Q: What does r²SCAN give for Sr2IrAu3Ge4 [P-4m2]?
A: The strontium electric field gradient (Vzz) is -1.15 ×10²¹ V/m², the electric field gradient asymmetry η at the strontium nucleus is 0.41, the magnitude of e²qQ/h at the Sr site is 8.50 MHz and the frequency of the uppermost Sr NQR line is 1.40 MHz.

Q: What does HSE06 + spin-orbit coupling give for Hg4CdS5 [P3m1]?
A: The DOS effective mass m*_DOS (holes) is 1.1 m₀ and the effective DOS Nv (T = 300 K) is 2.8e+19 cm⁻³.

Task: estimate the r2SCAN + spin-orbit coupling result for BaCdAs2O7 [P-1].
Answer: valence-band spin-splitting energy 0.00 meV, linear-in-k valence-band spin-splitting parameter 0.00 eV Å, spin splitting ΔCB 0.00 meV and conduction-band spin-splitting coefficient α 0.00 eV Å

Task: estimate the HSE result for Y8SiTe3S3 [R-3m].
Answer: calculated band gap 0.00 eV

Task: estimate the r²SCAN result for TbAuIn [P-62m].
Answer: mean net atomic charge of Tb from Bader analysis 1.62 e, mean net atomic charge of Au from Bader analysis -1.61 e and mean net atomic charge of In from Bader analysis -0.01 e

Q: What does r²SCAN give for Ni3PdPt [C2/m]?
A: The nearest-neighbour Ni–Ni distance is 2.44 angstrom, the dNN(Ni–Pt) is 2.54 angstrom and the dNN(Ni–Pd) is 2.59 angstrom.

Task: estimate the r²SCAN result for NiAuSb2 [P-3m1].
Answer: dNN(Ni–Sb) 2.65 angstrom and dNN(Ni–Au) 2.70 angstrom

Task: estimate the r²SCAN result for Sc2NiCu6 [C2/m].
Answer: hyperbolic bandwidth 0.00 eV and absorptive part ε2 of the interband dielectric function averaged from 800 to 2500 nm 34